Computed values

| Compound | System | Theory | Remark | Solute segregation energy, referenced to a substitutional site in bulk Cu (negative values favour segregation) [eV] |
|---|---|---|---|---|
| Pd-doped Σ19(331)[1-10] symmetric tilt GB of fcc Cu | solute swapped for a Cu atom 3.3 Å from the plane of the boundary, one per 1.11 nm² of boundary area | r²SCAN | this method missed its lab check | -0.04 |